* perovskite modification of BaSnO3, coherently strained (001) film, biaxial ε∥ = +2%, P4/mmm symmetry, referred to pseudocubic axes with b ≥ a: PBEsol on r2SCAN+rVV10 geometries (remark: not checked against measurements) mean Z*aa(Ba) 2.75 e, mean Ba BEC along b 2.75 e, Born effective charge along c averaged over all Ba ions 2.77 e, mean Z*aa(Sn) 4.50 e, mean Sn BEC along b 4.50 e, Born effective charge along c averaged over all Sn ions 4.42 e